First-principles data

crystal	symmetry	system	functional	remark	result
diamond (carbon)	-	beryllium on a lattice site adjacent to germanium on a lattice site (BeC–GeC)	r2SCAN	at or just beyond a band edge in HSE06	(+1/0) defect level above the top of the valence band -0.22 eV
La3Mo4O16F	P-1	Mg on La's site, site 2i at 0.22 0.72 0.38	HSE06	further charges may be stable	(0/-1) defect level above the top of the valence band 1.03 eV; (0/-1) defect level below the bottom of the conduction band 4.06 eV